{"formula": "MnFeCo2", "sg": "P4mm, #99", "case": "uniaxially strained by -1% along [100]", "xc": "MEAM (force field)", "strain energy per atom [meV atom⁻¹]": 0.635, "σ (uniaxial, tension positive) [GPa]": -1.797}
{"formula": "ordered Sn0.25Ge0.75O2", "sg": "P2, #3", "case": "uniaxially strained by +2% along [001], zero transverse strain", "xc": "optB88-vdW", "calculated band gap Eg [eV]": 0.8}
{"formula": "Zn3S2Te", "sg": "I-4m2", "case": "-4.5% biaxial strain in the (001) plane, other dimensions held", "xc": "DFT (PBE)", "remark": "without LO-TO splitting", "highest-frequency Γ mode without LO–TO splitting [cm⁻¹]": 329}
{"formula": "CoAg", "sg": "R-3m, #166", "xc": "DFT (PBE)", "net spin moment [μB/atom]": 0.9}